an extra Ni atom in porous organosilicate glass (SiCOH) with two methyl groups to three Si, charge +1, mean over cells by DD-PBE0 on r²SCAN geometries (remark: not checked against measurements; the glass is a bond-switching model) => barrier to migrate 10 Å from its lowest site 1.05 eV
single interstitial Ca atom in a-HfO2, charge +2, mean over cells by HSE06 on r²SCAN geometries (remark: not checked against measurements; a learned potential made the glass; a lower path may be missing) => barrier to migrate 10 Å from its lowest site 4.00 eV
single interstitial W atom in a-Si2N2O, charge 0, mean over cells by r²SCAN+rVV10 on r²SCAN geometries (remark: not checked against measurements; a learned potential made the glass; a lower path may be missing; the guest binds to a flaw of the glass in some cells) => barrier to migrate 10 Å from its lowest site 4.05 eV
an extra Ag atom in organosilicate glass (SiCOH) with CH2 as a quarter of its bridges, charge +1, mean over cells by r²SCAN+rVV10 on r²SCAN geometries (remark: not checked against measurements; the glass is a bond-switching model) => barrier to migrate 10 Å from its lowest site 0.76 eV
Ag atom inserted into amorphous SiOCN containing 11% H, charge +1, mean over cells by DD-PBE0 on r²SCAN geometries (remark: not checked against measurements; the glass is a bond-switching model) => barrier to migrate 10 Å from its lowest site 0.95 eV
an extra Mo atom in amorphous Hf2Si2O5N2, charge +2, mean over cells by r²SCAN (remark: not checked against measurements; a learned potential made the glass) => barrier to migrate 10 Å from its lowest site 3.43 eV
single interstitial V atom in a-Si3N4, charge 0, mean over cells by PBEsol on r²SCAN geometries (remark: not checked against measurements; a learned potential made the glass; the guest binds to a flaw of the glass in some cells; a lower path may be missing) => barrier to migrate 10 Å from its lowest site 3.31 eV
interstitial Ag impurity in carbon-doped silicon oxide (SiCOH) with 2 CH3 per 3 Si, charge 0, mean over cells by r²SCAN+rVV10 on r²SCAN geometries (remark: not checked against measurements; the glass is a bond-switching model) => barrier to migrate 10 Å from its lowest site 0.30 eV
an extra Mo atom in amorphous ZnSnO3, charge +5, mean over cells by r²SCAN (remark: not checked against measurements; a learned potential made the glass; charge or spin leaves the guest in some cells; a saddle is unconfirmed; a lower path may be missing) => barrier to migrate 10 Å from its lowest site 7.82 eV
single Ag impurity atom in a bond-switched amorphous SiO2 network at ordinary density, charge 0, mean over cells by PBEsol on r²SCAN geometries (remark: not checked against measurements; the glass is a bond-switching model; a lower path may be missing) => barrier to migrate 10 Å from its lowest site 0.50 eV
interstitial Ir in amorphous BN with sp²-hybridized bonding, charge 0, mean over cells by r²SCAN (remark: not checked against measurements; the glass is a bond-switching model; the guest binds to a flaw of the glass in some cells; the glass settles at the lowest site, which raises the barrier; a lower path may be missing) => barrier to migrate 10 Å from its lowest site 2.95 eV
single interstitial Mo atom in a-GeS2, charge +1, mean over cells by HSE06 on r²SCAN geometries (remark: not checked against measurements; a learned potential made the glass; the guest binds to a flaw of the glass in some cells; a lower path may be missing) => barrier to migrate 10 Å from its lowest site 2.71 eV